Calculated properties

Calculations on an O atom (bonded to 3 In and 1 Zn; to 3 In without the defect; 3.62 Å from the defect) at interstitial H (charge -1; as a hydroxyl; nearest metals Ga at 2.7 Å, Zn at 2.7 Å, In at 2.8 Å, In at 3.0 Å and In at 3.2 Å) in amorphous phase of In-Ga-Zn-O with 10:1:1 cation stoichiometry with HSE06 on r²SCAN geometries (remark: such values missed their lab check; a learned potential made the glass; it may ionize in a larger cell; metals trap two of the electrons, and in HSE06 such forms are almost never as stable as charge +1; includes a lasting rearrangement of the glass) yield a ¹⁷O quadrupole coupling C_Q (eQV_zz/h) of 1.77 MHz.
With HSE06 on r²SCAN geometries, we obtain for an O atom (bonded to 1 In and 3 Ga; 3.64 Å from the defect) at an O vacancy holding two H (charge 0; as two H on metals; the missing O was bonded to 1 In and 2 Ga; nearest metals Ga at 2.0 Å, Ga at 2.2 Å, In at 2.3 Å, Ga at 2.8 Å and Ga at 3.5 Å) in amorphous In-Ga-O with In:Ga = 1:2 (remark: such values missed their lab check; a learned potential made the glass) a ¹⁷O quadrupole coupling C_Q (eQV_zz/h) of 1.18 MHz.
Calculations on an O atom (bonded to 1 In and 2 Ga; 3.29 Å from the defect) at an O vacancy holding one H (charge -1; as H on metal; the missing O was bonded to 2 In and 2 Ga; nearest metals Ga at 1.8 Å, In at 2.4 Å, Ga at 2.5 Å, In at 3.1 Å and In at 3.3 Å) in amorphous phase of In-Ga-Zn-O with 2:3:1 cation stoichiometry with LAK on r²SCAN geometries (remark: such values missed their lab check; a learned potential made the glass; it may ionize in a larger cell; metals trap two of the electrons, and in HSE06 such forms are almost never as stable as charge +1) yield a ¹⁷O quadrupole coupling C_Q (eQV_zz/h) of 5.18 MHz.
With HSE06 on r²SCAN geometries, we obtain for an O atom (bonded to 3 Ga; 2.83 Å from the defect) at an O vacancy holding one H (charge +1; as H on metal; the missing O was bonded to 3 Ga; nearest metals Ga at 1.9 Å, Ga at 1.9 Å, Ga at 2.2 Å, Ga at 3.2 Å and Ga at 3.4 Å) in am-Ga2O3 (remark: such values missed their lab check; a learned potential made the glass) a ¹⁷O quadrupole coupling C_Q (eQV_zz/h) of 5.69 MHz.